Calculated properties

Q: What does r2SCAN meta-GGA give for hexagonal Ga$_3$Sc (P6$_3$/mmc)?
A: The net moment is 0.00 μB per atom.